Relaxed structures from a DFT study of As on Ga's site at the P core of the 90° Shockley partial in GaP (F-43m)

They can include metastable forms and reference structures, such as a clean host or a free molecule. Learned potentials proposed many of the starting structures, and made any amorphous part.

The defect in the dipole's cell (AsGa287P288), relaxed in r2SCAN:
576
Lattice="18.8726 -18.9398 0.0166 21.1277 18.9398 -0.0294 0 0 15.4207" pbc="T T T"
Ga 21.848 -15.389 0.017
P 15.069 -13.014 0.01
P 21.751 -13.027 0.013
Ga 17.303 -12.225 0.011
P 10.543 -9.857 0.026
P 23.935 -9.838 0.006
Ga 19.503 -9.066 0.013
Ga 12.782 -9.049 0.007
P 19.55 -6.702 0.003
P 26.166 -6.717 0.004
Ga 28.381 -5.963 0.022
Ga 8.266 -5.874 0.016
Ga 21.78 -5.91 0.003
P 34.832 -3.65 -0.006
P 28.442 -3.594 0.017
P 8.176 -3.515 0.012
P 21.902 -3.545 0
Ga 3.655 -2.755 0.013
Ga 17.496 -2.738 0.007
P 17.837 -0.392 0.005
Ga 1.048 0.395 0.015
Ga 7.592 0.39 0.048
P 34.076 2.714 0.003
P 20.338 2.766 -0.003
P 13.815 2.885 -0.008
Ga 16.005 3.609 0
Ga 22.577 3.568 -0.006
Ga 36.304 3.562 -0.013
P 22.683 5.927 -0.001
P 29.427 5.866 0.035
P 16.074 5.951 0.006
Ga 18.278 6.722 -0.001
Ga 24.922 6.708 0.003
Ga 31.671 6.69 0.002
P 11.671 9.047 -0.01
P 18.297 9.075 0.003
P 24.954 9.074 -0.001
Ga 13.878 9.81 0.026
Ga 20.505 9.869 -0.006
Ga 27.19 9.868 0.01
P 20.464 12.229 -0.009
P 27.165 12.237 -0.006
Ga 16.049 12.942 -0.006
Ga 22.679 13.021 -0.012
P 22.566 15.381 -0.022
Ga 18.123 16.147 -0.021
P 3.296 -0.402 0.068
Ga 29.412 3.478 0.09
P 13.852 12.157 0.069
Ga 30.661 -2.894 0.226
Ga 13.391 0.586 0.232
P 31.262 -0.601 0.751
Ga 11.165 0.583 1.292
P 33.328 -0.6 1.643
P 11.774 -3.426 1.788
P 10.555 2.828 1.824
P 16.32 -16.17 1.934
Ga 18.54 -15.372 1.938
P 18.427 -13.013 1.936
P 25.041 -12.982 1.913
Ga 13.912 -12.25 1.939
Ga 20.645 -12.226 1.933
P 13.907 -9.864 1.933
P 20.614 -9.863 1.932
P 27.226 -9.863 1.92
Ga 16.155 -9.068 1.937
Ga 22.829 -9.068 1.93
Ga 29.445 -9.143 1.931
P 29.435 -6.808 1.937
P 16.199 -6.695 1.939
P 22.86 -6.709 1.929
P 9.451 -6.628 1.939
Ga 18.446 -5.911 1.934
Ga 25.077 -5.937 1.927
Ga 11.713 -5.811 1.873
P 25.17 -3.574 1.922
P 4.824 -3.528 1.948
P 18.575 -3.544 1.937
Ga 33.751 -2.923 1.933
Ga 27.383 -2.822 1.937
Ga 14.127 -2.697 1.903
Ga 20.822 -2.745 1.925
P 27.709 -0.461 1.868
P 21.149 -0.391 1.907
Ga 23.412 0.409 1.857
Ga 37.751 0.411 1.893
P 4.073 2.757 1.925
P 17.043 2.766 1.929
P 23.698 2.762 1.911
Ga 32.836 3.437 1.932
Ga 25.976 3.526 1.919
Ga 6.242 3.609 1.889
Ga 19.256 3.56 1.928
Ga 12.717 3.668 1.898
P 32.791 5.84 1.919
P 19.361 5.92 1.927
P 26.053 5.9 1.925
P 12.765 5.995 1.925
Ga 8.369 6.737 1.874
Ga 14.979 6.716 1.933
Ga 21.579 6.719 1.926
P 14.987 9.059 1.949
P 21.612 9.082 1.925
P 28.328 9.069 1.94
Ga 17.189 9.844 1.932
Ga 23.837 9.876 1.925
P 17.149 12.197 1.932
P 23.811 12.241 1.919
Ga 19.346 13.001 1.92
Ga 26.041 13.047 1.923
P 19.232 15.36 1.907
Ga 21.425 16.168 1.904
P 21.102 18.528 1.906
Ga 9.431 -9.023 1.956
Ga 31.63 -6.059 2.04
Ga 7.058 -2.684 1.979
P 14.64 -0.382 1.977
Ga 4.448 0.402 1.98
Ga 16.835 0.404 1.955
Ga 28.307 6.678 1.966
P 6.734 -0.33 2.099
P 30.489 2.656 2.067
P 31.589 -3.72 2.174
Ga 29.86 0.367 2.378
P 11.318 -0.349 3.52
Ga 26.603 0.386 3.746
Ga 34.298 0.388 3.716
Ga 26.118 -9.114 3.848
P 12.816 -6.63 3.833
Ga 24.121 -2.765 3.846
Ga 10.757 -2.641 3.768
P 24.396 -0.407 3.82
P 36.593 -0.415 3.76
Ga 1.07 0.402 3.84
P 34.048 2.738 3.837
P 13.745 2.764 3.813
P 7.283 2.887 3.837
Ga 15.95 3.549 3.849
Ga 22.59 3.561 3.843
Ga 36.298 3.553 3.825
Ga 9.481 3.654 3.769
P 22.695 5.927 3.848
P 9.468 5.993 3.795
Ga 11.673 6.741 3.85
Ga 24.934 6.717 3.85
P 24.972 9.091 3.848
P 20.456 12.217 3.847
P 27.219 12.293 3.846
Ga 22.67 13.011 3.843
P 22.551 15.37 3.833
Ga 18.123 16.169 3.826
P 19.648 -16.176 3.864
Ga 21.855 -15.379 3.868
P 15.066 -13.023 3.862
P 21.744 -13.021 3.862
Ga 17.302 -12.229 3.861
Ga 23.949 -12.23 3.855
P 10.557 -9.863 3.873
P 17.278 -9.864 3.86
P 23.908 -9.876 3.856
Ga 19.509 -9.075 3.859
Ga 12.793 -9.023 3.853
P 26.12 -6.773 3.855
P 19.551 -6.711 3.857
Ga 28.339 -6.091 3.862
Ga 15.084 -5.872 3.865
Ga 21.775 -5.914 3.854
Ga 8.338 -5.768 3.872
P 28.331 -3.769 3.851
P 21.896 -3.553 3.85
P 34.84 -3.622 3.877
P 15.183 -3.502 3.873
P 8.358 -3.356 3.874
Ga 3.633 -2.766 3.864
Ga 17.475 -2.736 3.863
P 3.296 -0.409 3.862
P 17.832 -0.388 3.913
Ga 13.529 0.385 3.886
Ga 20.086 0.406 3.865
P 27.074 2.717 3.871
P 20.35 2.764 3.85
P 16.045 5.909 3.859
P 29.425 5.861 3.919
Ga 18.256 6.696 3.854
Ga 31.677 6.681 3.855
P 11.671 9.077 3.857
P 18.285 9.053 3.855
Ga 13.889 9.801 3.885
Ga 20.494 9.856 3.852
Ga 27.211 9.905 3.858
P 13.871 12.138 3.926
Ga 16.05 12.96 3.865
Ga 29.399 3.472 3.985
Ga 30.447 -2.923 4.103
Ga 7.728 0.58 4.098
P 29.879 -0.615 4.645
Ga 9.948 0.575 5.163
P 27.804 -0.604 5.513
P 33.419 -0.466 5.69
Ga 37.727 0.4 5.699
P 10.523 2.822 5.68
Ga 12.725 3.573 5.748
Ga 8.373 6.73 5.738
P 21.115 18.539 5.732
P 16.299 -16.178 5.784
Ga 18.527 -15.383 5.79
P 18.418 -13.021 5.792
P 25.039 -12.981 5.796
Ga 13.945 -12.212 5.79
Ga 20.639 -12.233 5.792
P 20.606 -9.869 5.79
P 27.228 -9.864 5.772
P 13.923 -9.839 5.778
Ga 16.167 -9.06 5.786
Ga 22.821 -9.076 5.783
Ga 29.441 -9.122 5.8
Ga 9.431 -9.027 5.796
P 29.434 -6.784 5.809
P 16.211 -6.695 5.781
P 22.848 -6.72 5.784
P 9.45 -6.632 5.797
Ga 25.065 -5.962 5.782
Ga 18.455 -5.91 5.783
Ga 11.709 -5.815 5.78
P 4.801 -3.554 5.785
P 25.136 -3.607 5.782
P 18.584 -3.549 5.78
P 11.761 -3.424 5.777
Ga 27.345 -2.913 5.761
Ga 33.732 -2.832 5.789
Ga 7.02 -2.698 5.783
Ga 14.085 -2.677 5.822
Ga 20.83 -2.749 5.78
P 21.159 -0.397 5.786
Ga 4.292 0.394 5.819
Ga 16.682 0.411 5.829
Ga 23.388 0.42 5.766
P 4.067 2.761 5.78
P 17.023 2.763 5.78
P 23.682 2.771 5.778
Ga 19.25 3.55 5.774
Ga 32.918 3.544 5.804
Ga 6.245 3.61 5.787
Ga 25.945 3.554 5.773
P 12.753 5.929 5.763
P 19.356 5.914 5.78
P 26.042 5.919 5.784
P 32.84 5.911 5.781
Ga 14.962 6.693 5.789
Ga 21.578 6.709 5.775
Ga 28.293 6.703 5.819
P 14.981 9.041 5.809
P 21.61 9.072 5.777
P 28.323 9.084 5.79
Ga 17.186 9.828 5.783
Ga 23.835 9.863 5.776
P 17.155 12.18 5.782
P 23.803 12.227 5.769
Ga 19.346 13.006 5.772
Ga 26.03 13.028 5.768
P 19.232 15.369 5.757
Ga 21.427 16.175 5.759
Ga 31.638 -6.047 5.865
P 31.606 -3.705 5.949
P 6.481 -0.384 5.856
P 14.39 -0.325 5.941
P 30.683 2.703 5.927
Ga 31.283 0.408 6.231
P 9.795 -0.373 7.372
Ga 10.403 -2.666 7.616
P 24.55 -0.404 7.632
Ga 26.854 0.391 7.584
Ga 34.533 0.372 7.571
Ga 9.495 3.624 7.624
P 19.639 -16.181 7.719
Ga 21.847 -15.388 7.718
P 15.069 -13.014 7.721
P 21.75 -13.025 7.714
Ga 17.303 -12.224 7.721
Ga 23.945 -12.19 7.712
P 10.543 -9.857 7.725
P 17.273 -9.858 7.721
P 23.934 -9.837 7.706
Ga 19.501 -9.064 7.711
Ga 26.15 -9.073 7.697
Ga 12.781 -9.048 7.701
P 12.843 -6.671 7.687
P 19.55 -6.701 7.718
P 26.166 -6.717 7.71
Ga 28.381 -5.963 7.73
Ga 8.266 -5.874 7.726
Ga 15.107 -5.901 7.714
Ga 21.78 -5.909 7.713
P 34.833 -3.65 7.701
P 28.442 -3.595 7.725
P 8.177 -3.515 7.723
P 15.231 -3.539 7.705
P 21.902 -3.544 7.711
Ga 3.655 -2.755 7.723
Ga 24.132 -2.751 7.705
Ga 17.495 -2.737 7.703
P 17.836 -0.391 7.706
P 36.736 -0.425 7.657
Ga 1.048 0.395 7.724
Ga 20.068 0.412 7.693
P 27.11 2.737 7.676
P 34.076 2.714 7.713
P 7.334 2.774 7.693
P 20.338 2.767 7.705
P 13.815 2.885 7.702
Ga 16.005 3.609 7.71
Ga 22.577 3.568 7.703
Ga 36.304 3.563 7.698
P 22.683 5.927 7.708
P 29.427 5.867 7.742
P 9.463 5.966 7.66
P 16.074 5.951 7.717
Ga 11.674 6.708 7.688
Ga 18.279 6.722 7.709
Ga 24.922 6.708 7.712
Ga 31.671 6.691 7.708
P 11.671 9.047 7.699
P 18.297 9.075 7.714
P 24.954 9.074 7.709
Ga 13.878 9.81 7.737
Ga 20.505 9.869 7.705
Ga 27.19 9.868 7.72
P 20.464 12.229 7.701
P 27.165 12.237 7.704
Ga 16.049 12.941 7.704
Ga 22.679 13.021 7.698
P 22.566 15.381 7.688
Ga 18.123 16.147 7.688
P 3.295 -0.402 7.777
Ga 7.592 0.39 7.758
Ga 29.412 3.478 7.798
P 13.852 12.157 7.779
Ga 30.66 -2.895 7.934
Ga 13.391 0.586 7.942
P 31.261 -0.602 8.459
Ga 11.166 0.583 9.003
P 33.327 -0.606 9.349
P 11.775 -3.427 9.498
P 10.555 2.828 9.535
P 16.316 -16.177 9.646
Ga 18.537 -15.38 9.647
P 18.421 -13.022 9.647
P 25.042 -12.983 9.623
Ga 13.904 -12.256 9.648
Ga 20.646 -12.255 9.646
P 13.877 -9.868 9.63
P 20.67 -9.898 9.583
P 27.223 -9.862 9.624
Ga 16.115 -9.079 9.633
Ga 22.86 -9.057 9.641
Ga 29.443 -9.143 9.639
P 29.434 -6.808 9.645
P 22.87 -6.7 9.639
P 9.451 -6.628 9.648
Ga 18.446 -5.88 9.632
Ga 25.086 -5.931 9.634
Ga 11.713 -5.812 9.583
P 25.175 -3.568 9.633
P 18.569 -3.522 9.638
Ga 33.751 -2.927 9.641
Ga 27.387 -2.819 9.647
Ga 14.128 -2.696 9.613
Ga 20.824 -2.737 9.634
P 27.712 -0.459 9.578
P 21.15 -0.384 9.615
Ga 23.413 0.414 9.566
Ga 37.749 0.406 9.602
P 4.072 2.759 9.63
P 17.044 2.764 9.637
P 23.699 2.766 9.62
Ga 32.831 3.433 9.64
Ga 25.978 3.529 9.629
Ga 6.242 3.608 9.599
Ga 19.257 3.559 9.637
Ga 12.717 3.668 9.608
P 32.784 5.836 9.628
P 19.361 5.92 9.637
P 26.054 5.902 9.634
P 12.764 5.995 9.635
Ga 8.37 6.738 9.584
Ga 14.979 6.715 9.644
Ga 21.58 6.719 9.636
P 21.613 9.082 9.635
P 28.331 9.07 9.648
Ga 17.188 9.843 9.642
Ga 23.838 9.876 9.635
P 17.149 12.197 9.642
P 23.811 12.241 9.629
Ga 19.345 13.001 9.63
Ga 26.041 13.047 9.634
P 19.232 15.36 9.617
Ga 21.425 16.167 9.614
P 21.102 18.527 9.615
Ga 9.435 -9.023 9.661
P 16.206 -6.702 9.655
Ga 31.629 -6.059 9.75
P 4.824 -3.528 9.658
Ga 7.058 -2.684 9.689
P 14.641 -0.382 9.687
Ga 4.447 0.403 9.688
Ga 16.837 0.401 9.662
Ga 28.309 6.679 9.675
P 14.986 9.058 9.66
P 6.733 -0.329 9.809
P 30.486 2.657 9.776
P 31.587 -3.72 9.882
Ga 29.863 0.367 10.087
P 11.319 -0.349 11.231
Ga 34.288 0.373 11.425
P 12.817 -6.631 11.543
Ga 10.759 -2.642 11.478
P 24.409 -0.385 11.531
P 36.59 -0.418 11.47
Ga 26.612 0.399 11.456
P 34.028 2.716 11.548
P 13.745 2.764 11.524
P 7.282 2.887 11.548
Ga 36.274 3.521 11.536
Ga 9.48 3.654 11.479
P 9.467 5.994 11.505
P 22.551 15.37 11.543
Ga 18.122 16.167 11.536
P 19.647 -16.179 11.575
Ga 21.856 -15.389 11.578
P 15.031 -13.066 11.572
P 21.751 -13.031 11.573
Ga 17.259 -12.294 11.572
Ga 23.954 -12.233 11.565
P 17.087 -9.971 11.569
P 10.552 -9.863 11.583
P 23.921 -9.878 11.566
As 19.471 -9.053 11.571
Ga 26.128 -9.112 11.558
Ga 12.786 -9.024 11.564
P 26.123 -6.771 11.565
P 19.604 -6.527 11.565
Ga 28.342 -6.09 11.573
Ga 15.086 -5.873 11.575
Ga 21.829 -5.852 11.565
Ga 8.339 -5.768 11.582
P 28.333 -3.768 11.561
P 34.838 -3.623 11.587
P 15.184 -3.503 11.584
P 21.925 -3.506 11.561
P 8.359 -3.356 11.584
Ga 3.633 -2.765 11.575
Ga 17.473 -2.731 11.574
Ga 24.142 -2.733 11.557
P 3.297 -0.407 11.572
P 17.833 -0.384 11.623
Ga 1.069 0.399 11.55
Ga 13.53 0.386 11.597
Ga 20.087 0.409 11.575
P 27.079 2.726 11.582
P 20.351 2.766 11.561
Ga 15.952 3.546 11.559
Ga 22.591 3.562 11.553
P 16.046 5.907 11.569
P 22.696 5.928 11.558
P 29.425 5.863 11.629
Ga 11.672 6.741 11.56
Ga 18.257 6.695 11.564
Ga 24.935 6.718 11.56
Ga 31.675 6.681 11.566
P 11.667 9.077 11.567
P 18.285 9.053 11.566
P 24.975 9.092 11.559
Ga 13.886 9.801 11.595
Ga 20.494 9.856 11.563
Ga 27.215 9.905 11.568
P 13.869 12.137 11.636
P 20.456 12.216 11.557
P 27.22 12.293 11.557
Ga 16.048 12.959 11.576
Ga 22.67 13.011 11.554
Ga 29.401 3.475 11.695
Ga 30.449 -2.923 11.813
Ga 7.728 0.579 11.808
P 29.883 -0.614 12.355
Ga 9.948 0.575 12.873
P 27.808 -0.601 13.222
P 33.418 -0.472 13.406
Ga 37.725 0.395 13.411
P 10.522 2.822 13.39
Ga 8.374 6.73 13.449
P 21.114 18.537 13.443
P 16.295 -16.185 13.494
Ga 18.524 -15.391 13.502
P 18.413 -13.03 13.501
P 25.041 -12.983 13.507
Ga 20.642 -12.265 13.502
Ga 13.938 -12.218 13.501
P 27.225 -9.863 13.488
P 13.894 -9.844 13.501
Ga 16.13 -9.071 13.509
Ga 22.854 -9.067 13.493
Ga 29.439 -9.122 13.513
Ga 9.435 -9.027 13.511
P 29.432 -6.784 13.521
P 16.219 -6.702 13.485
P 22.857 -6.711 13.494
P 9.45 -6.633 13.508
Ga 25.074 -5.957 13.495
Ga 18.456 -5.883 13.504
Ga 11.709 -5.816 13.49
P 4.801 -3.554 13.495
P 25.142 -3.602 13.491
P 18.58 -3.529 13.5
P 11.762 -3.425 13.488
Ga 27.35 -2.91 13.473
Ga 33.732 -2.837 13.502
Ga 7.02 -2.698 13.493
Ga 14.086 -2.677 13.533
Ga 20.832 -2.742 13.492
P 21.16 -0.391 13.498
Ga 4.292 0.394 13.531
Ga 16.685 0.408 13.544
Ga 23.39 0.424 13.478
P 4.066 2.762 13.495
P 17.024 2.761 13.493
P 23.683 2.775 13.49
Ga 19.251 3.549 13.486
Ga 32.913 3.54 13.516
Ga 6.245 3.608 13.497
Ga 12.725 3.573 13.458
Ga 25.946 3.556 13.485
P 12.753 5.93 13.473
P 19.357 5.913 13.49
P 26.043 5.921 13.496
P 32.833 5.907 13.493
Ga 14.962 6.692 13.499
Ga 21.578 6.709 13.486
Ga 28.295 6.703 13.531
P 14.98 9.041 13.519
P 21.61 9.072 13.488
P 28.326 9.085 13.503
Ga 17.185 9.827 13.493
Ga 23.836 9.863 13.486
P 17.154 12.18 13.492
P 23.803 12.227 13.48
Ga 19.345 13.006 13.483
Ga 26.03 13.028 13.479
P 19.231 15.369 13.468
Ga 21.427 16.174 13.469
P 20.666 -9.909 13.561
Ga 31.637 -6.048 13.576
P 6.48 -0.384 13.566
P 30.68 2.701 13.639
P 31.605 -3.706 13.661
P 14.391 -0.325 13.652
Ga 31.283 0.407 13.943
P 9.795 -0.373 15.081
Ga 10.403 -2.666 15.326
P 24.55 -0.404 15.343
Ga 26.854 0.39 15.294
Ga 34.534 0.372 15.283
Ga 9.495 3.624 15.334
P 19.639 -16.181 15.431
Ga 23.945 -12.19 15.42
P 17.274 -9.858 15.425
Ga 26.15 -9.073 15.419
P 12.844 -6.671 15.398
Ga 15.107 -5.901 15.416
P 15.231 -3.539 15.416
Ga 24.132 -2.752 15.413
P 36.737 -0.425 15.371
Ga 20.068 0.412 15.407
P 27.11 2.737 15.387
P 7.334 2.774 15.404
P 9.463 5.966 15.371
Ga 11.674 6.708 15.399
